Calculated properties

| formula | space group | system | theory | remark | E_vac − E_VBM [eV] |
|---|---|---|---|---|---|
| ordered Sn1.5Ge0.5C(11-20) surface | No. 156 | d_slab = 3.7 Å | GGA-PBEsol | - | 4.8 |
| ordered In0.5Ga0.5Se | No. 160 | 2D sheet, 2 ML | MS2 | doubtful | 6.0 |
| Pb2CdAs2 | Cmc21 | (100) surface, 6.7 Å film | GGA-PBEsol | - | 4.0 |
| CdI2-type MgI2 | - | 2D sheet, 3 ML | DFT-LDA | - | 6.3 |